Calculations on the gas-phase reaction MoCpEt(CO)3 + H2 → MoCpH(CO)3 + C2H6 with transition-state theory on r2SCAN-D4//PBE0-D3(BJ) (remark: not checked against measurements; oxidative addition wasn't searched) yield a log10(k_obs/s⁻¹) under pseudo-first-order conditions, 100 Pa co-reactant, 200 °C of -15.1, a log10(k_obs/s⁻¹) under pseudo-first-order conditions, 100 Pa co-reactant, 300 °C of -11.7 and a log10(k_obs/s⁻¹) under pseudo-first-order conditions, 100 Pa co-reactant, 400 °C of -9.2.

With ωB97M-V//ωB97X-D3(BJ), we obtain for the gas-phase dissociative ionization e⁻ + Htfac → tfac⁺ (rearranged) + H + 2 e⁻ (parent molecule: trifluoroacetylacetone (enol), tfac: the neutral radical of the trifluoroacetylacetonato ligand) a reaction threshold energy from thermochemistry at 0 K of 12.89 eV.

Calculations on the reaction N-H* + Hf(OtBu)4 → N-Hf(OtBu)3* + tBuOH (Hf(OtBu)4 = tetrakis(tert-butoxo)hafnium) at a full inhibitor layer of acetic acid (bound by AcOH + NH2* → C2H3O2* + NH3; 4.3 per nm²) on amorphous Si3N4 with 4.3 NH2 and 4.3 NH per nm² (1.16 nm² cell) with optB88-vdW//r2SCAN+rVV10 (remark: not checked against measurements; from a constrained structure, not a true saddle; its edge-sharing tetrahedra may be unusually reactive; one patch of a glass that a learned potential made; the slab has a lower form) yield a transition-state energy relative to the separated reactants of 1.28 eV and a transition-state energy difference between the inhibited and uninhibited surfaces (inhibited − uninhibited, each at its best site) of 2.40 eV.

With harmonic transition-state theory on RPBE//rev-vdW-DF2, we obtain for the reaction cyclo[CCHCHCHCH]* → cyclo[CCCHCHCH]* + H* on Si-terminated C49-TiSi2(021) (axes a < c < b) a log10 of the forward rate coefficient in s⁻¹ at 200 °C of 13.0, a log10 of the forward rate coefficient in s⁻¹ at 300 °C of 13.1, a log10 of the forward rate coefficient in s⁻¹ at 400 °C of 13.1 and a common logarithm of the rate constant of the back reaction in s⁻¹ per site, at 300 °C and unit coverages of 9.5.

Calculations on the first transition state in the aqueous cleavage of the Si-N bond of Si(NHSiH3)2(NH2)-NHSiH3 (a cluster model of silicon nitride) by HF with H3O⁺ (3 further explicit waters, etchant at 1 mol/L, its parts already together, associative path; at this point: Si-F forms and 3 H transfers) with ωB97M-V/SMD//B3LYP-D4 yield a Wiberg bond index (WBI) for the Si-N bond to the departing group of 0.80, an IAO partial charge of the central Si of 1.75 e, an IAO charge on the leaving N of -1.18 e and a Si-F Wiberg bond order (forming bond) of 0.10.

Calculations on the reaction O-H* + MoO2Cl2 → O-MoO2Cl* + HCl at a full inhibitor layer of 2,2,6,6-tetramethyl-3,5-heptanedione (enol) (bound by Hthd + OH* → C11H19O2* + H2O; 1.8 per nm²), less one molecule per cell, on amorphous Al2O3 surface bearing 7.2 OH groups per nm² (1.11 nm² surface unit cell, gas-phase pressure of 10 Pa) with transition-state theory on optB88-vdW//r2SCAN+rVV10 (remark: not checked against measurements; one patch of a glass that a learned potential made; the slab has a lower form; with estimated vibrations) yield an activation energy for reaction out of the adsorbed state from the Arrhenius equation at 400 °C of 0.68 eV, a log10(k/s⁻¹) from the adsorbed state at 400 °C of 8.2, a log10 of the backward rate constant (s⁻¹) at 400 °C of 10.0, a k_B T² d ln k_des/dT for the gaseous product at 400 °C of 0.45 eV, a log10 of the rate coefficient for desorption of the gaseous product in s⁻¹ at 400 °C of 12.1 and a log10 γ (γ = reaction probability per collision) at 400 °C of 0.0.

Calculations on monoclinic (P21/c) ZrO2 with Nb on 6.25% of the cation sites and N on 3.12% of the anion sites (stress-free, one quasi-random Zr30Nb2O62N2 cell) with r2SCAN+rVV10 (remark: not checked against measurements) yield a calculated bandgap energy (counting any defect levels) of 3.46 eV.

Calculations on the water-induced splitting of the Si–N linkage of Si(OH)3-NH2 (a molecular model of silicon nitride) in aqueous media (associative mechanism, in pure water, 2 extra water molecules treated explicitly) with r2SCAN-D4/SMD//B3LYP-D4 (remark: this method missed its lab check; the change with temperature is unreliable; ωB97M-V's Si-N barriers are far below those from measured etch rates) yield a per-bond log10 TST rate (rate in s⁻¹) in water alone at T = 80 °C of 5.7 and a per-bond log10 TST rate (rate in s⁻¹) in water alone at T = 160 °C of 5.3.

With r2SCAN, we obtain for an In atom (bonded to 5 O at 2.05 to 2.23 Å) in In2O3 (amorphous) (pristine structure from quench run 3) (remark: such values missed their lab check, which had only other elements; a learned potential made the glass) an indium-115 quadrupolar coupling C_Q of 119 MHz and a η (EFG) of 0.37.

With r2SCAN+rVV10, we obtain for Br-for-S substitution in a freestanding 1T-phase ZrS2 monolayer a thermodynamically stable charge state with the Fermi level at mid-gap of 1 e.

With rev-vdW-DF2, we obtain for H atom transfer from adsorbed CH2CHC to the Si-terminated (112) surface of tetragonal MoSi2, leaving CHCHC* (remark: not checked against measurements) a Δ_rE for separately adsorbed species of 0.13 eV.

With RPBE//r2SCAN+rVV10, we obtain for the reaction 1/2 Cl2(g) → Cl(surface) on initially bare Mo(110), after adsorbing 7.2 Cl per nm² (0.84 nm² cell) (remark: r2SCAN+rVV10 missed its lab check) a mean energy of reaction for building up this coverage from zero of -2.38 eV and an average reaction energy from 4.8 per nm² to this coverage of -2.09 eV.

Calculations on the second intermediate in the aqueous cleavage of the Si-N bond of Si(NHSiH3)(OSiH3)(OH)-NHSiH3 (a cluster model of silicon oxynitride) by OH⁻ (3 further explicit waters, etchant at 1 mol/L, associative path; at this point: adduct) with B3LYP-D4/C-PCM yield a Si–N_LG distance (LG: leaving group) of 2.122 angstrom.

Calculations on Cu interstitial in a-MgAl2O4 (E_F halfway between the valence and conduction band edges) with PBEsol on r2SCAN geometries (remark: not checked against measurements; a learned potential made the glass) yield a ground-state charge state of 1 e.

With HSE06 on r2SCAN geometries, we obtain for an In atom (bonded to 5 O; 2.44 Å from the defect) at an O vacancy holding one H (charge +1; as H on metal; the missing O was bonded to 2 In and 1 Ga; nearest metals Ga at 1.8 Å, In at 2.3 Å, In at 2.4 Å, Ga at 3.3 Å and In at 3.4 Å) in low-density a-InGaZnO4 (ρ = 5.24 g/cm³) (remark: such values missed their lab check, which had only other elements; a learned potential made the glass) an indium-115 quadrupolar coupling C_Q of 301 MHz.

With r2SCAN+rVV10, we obtain for monolayer MoS2 with an adsorbed Mo_6 cluster (no reaction with the surface) (remark: this method missed its lab check) an energy of the heaped or upright form less the flat-lying form of -2.48 eV.